Calculated properties

Formula; Symmetry; System; Theory; Work function Φ [eV]
(102) BaBiSb surface; No. 11; -; r2SCAN+rVV10; 3.35
Hf2Zr3N4; P-3m1; (10-13) surface; r²SCAN; 2.83
(10-12) C14 Nb2Ni3Si surface; -; -; r²SCAN; 4.00
(011) Au6Cu5 surface; No. 71; -; RPBE; 4.62